First-principles data

crystal & symmetry & method & remark & result \\
\hline
YCo4Ir & P-6m2, No. 187 & r2SCAN & - & largest atomic magnetic moment 1.96 μB; magnetization 1.01 T; magnitude of the spin polarization at the Fermi level 75 %; energy by which FM order is favored over the best competing order 62 meV per magnetic atom \\
CrGa4Ge & P4/mmm, No. 123 & r2SCAN & - & largest atomic magnetic moment 2.40 μB; magnetization 0.00 T; magnitude of the spin polarization at the Fermi level 0.00 %; energy by which FM order is favored over the best competing order -109 meV per magnetic atom \\
ZnSc2CrO6 & P-1, No. 2 & r2SCAN+U & the magnetic order is undecided & largest atomic magnetic moment 1.52 μB; magnetization 0.19 T; energy by which FM order is favored over the best competing order 0.0 meV per magnetic atom \\
LuVBi2 & P-3m1 & r2SCAN+rVV10 & - & largest atomic magnetic moment 1.42 μB; magnetization 0.02 T; magnitude of the spin polarization at the Fermi level 5 % \\
Fe3Co4B3 & P63mc, No. 186 & r2SCAN & - & largest atomic magnetic moment 2.57 μB; magnetization 1.56 T; magnitude of the spin polarization at the Fermi level 35 %; energy by which FM order is favored over the best competing order 108 meV per magnetic atom \\
WFeSi2 & P21, No. 4 & r2SCAN & - & largest atomic magnetic moment 1.89 μB; magnetization 0.00 T; magnitude of the spin polarization at the Fermi level 0.00 %; energy by which FM order is favored over the best competing order -22 meV per magnetic atom \\
Ti12MnC6 & R-3, No. 148 & r2SCAN & the magnetic order is undecided & largest atomic magnetic moment 4.18 μB; magnetization 0.15 T; magnitude of the spin polarization at the Fermi level 5 %; energy by which FM order is favored over the best competing order 1.5 meV per magnetic atom \\
RhRu2O6 & C2/m, No. 12 & r2SCAN & - & largest atomic magnetic moment 0.72 μB; magnetization 0.00 T; magnitude of the spin polarization at the Fermi level 0.00 %; energy by which FM order is favored over the best competing order -21 meV per magnetic atom \\
MnFeGa2Rh4O12 & P1, No. 1 & r2SCAN+U & the magnetic order is undecided & largest atomic magnetic moment 3.91 μB; magnetization 0.06 T; energy by which FM order is favored over the best competing order -43 meV per magnetic atom \\
TaTc2O9 & P-3m1, No. 164 & r2SCAN & - & largest atomic magnetic moment 0.68 μB; magnetization 0.00 T; magnitude of the spin polarization at the Fermi level 0.00 %; energy by which FM order is favored over the best competing order -64 meV per magnetic atom \\
VSe & P63/mmc, No. 194 & r2SCAN+rVV10 & - & largest atomic magnetic moment 2.36 μB; magnetization 0.00 T; energy by which FM order is favored over the best competing order -255.4 meV per magnetic atom \\
CeFe3CoGe & P3m1, No. 156 & r2SCAN+rVV10 & - & largest atomic magnetic moment 2.68 μB; magnetization 0.00 T; magnitude of the spin polarization at the Fermi level 0.00 % \\